## MgSnN₂ in I-42d, No. 122
r²SCAN results
nearest-neighbour Sn–N distance: 2.07 angstrom
nearest-neighbour Mg–N distance: 2.10 angstrom

## Li₁₀B₁₄O₂₅Cl₂ in F23, No. 196
r²SCAN results
nearest-neighbour B–O distance: 1.37 angstrom
nearest-neighbour Li–O distance: 1.98 angstrom
nearest-neighbour Li–Cl distance: 2.41 angstrom

## La₂MnN₃ in Immm, No. 71
r²SCAN results
nearest-neighbour Mn–N distance: 1.96 angstrom
nearest-neighbour La–N distance: 2.50 angstrom

## Ba₂MnS₃ in Pnma, No. 62
r²SCAN+rVV10 results
nearest-neighbour Mn–S distance: 2.39 angstrom
nearest-neighbour Ba–S distance: 3.09 angstrom

## ZnAlCrO4 in Imma
r²SCAN+U results
nearest-neighbour Al–O distance: 1.90 angstrom
nearest-neighbour Zn–O distance: 1.96 angstrom
nearest-neighbour Cr–O distance: 1.98 angstrom

## IrSbSe₄ in C2/m, No. 12
r²SCAN+rVV10 results
nearest-neighbour Ir–Se distance: 2.49 angstrom
nearest-neighbour Sb–Se distance: 2.65 angstrom

## O1-LiTiS₂
r²SCAN results
nearest-neighbour Ti–S distance: 2.48 angstrom
nearest-neighbour Li–S distance: 2.59 angstrom

## BaSn₂O₃ in C2, No. 5
r²SCAN results
nearest-neighbour Sn–O distance: 2.04 angstrom
nearest-neighbour Ba–O distance: 2.61 angstrom

## Ba₂Ni(PO₄)₂ in P2₁/c, No. 14
r²SCAN+U results
nearest-neighbour P–O distance: 1.52 angstrom
nearest-neighbour Ni–O distance: 2.05 angstrom
nearest-neighbour Ba–O distance: 2.62 angstrom

## Li2ZnCl4 in Fd-3m
r²SCAN results
nearest-neighbour Zn–Cl distance: 2.29 angstrom
nearest-neighbour Li–Cl distance: 2.55 angstrom

## FeVO₄·H₂O in P-1, No. 2
r²SCAN+U results
nearest-neighbour O–H distance: 0.97 angstrom
nearest-neighbour V–O distance: 1.67 angstrom
nearest-neighbour Fe–O distance: 1.95 angstrom

## La2GaAlO6 in C2/m
r²SCAN results
nearest-neighbour Al–O distance: 1.90 angstrom
nearest-neighbour Ga–O distance: 1.97 angstrom
nearest-neighbour La–O distance: 2.43 angstrom

## V₃S₅ in P-1, No. 2
r²SCAN results
nearest-neighbour V–S distance: 2.31 angstrom

## Cs₂Al₂As₂O₇ in Imm2, No. 44
r²SCAN results
nearest-neighbour Al–O distance: 1.72 angstrom
nearest-neighbour As–O distance: 1.76 angstrom
nearest-neighbour Cs–O distance: 3.05 angstrom

## CdPt₃O₆ in Cmmm, No. 65
r²SCAN results
nearest-neighbour Pt–O distance: 1.99 angstrom
nearest-neighbour Cd–O distance: 2.30 angstrom

## Tl₂(C₂H₂O₄)(C₂O₄) in P2₁/c, No. 14
r²SCAN+rVV10 results
nearest-neighbour H–O distance: 1.03 angstrom
nearest-neighbour C–O distance: 1.22 angstrom
nearest-neighbour Tl–O distance: 2.72 angstrom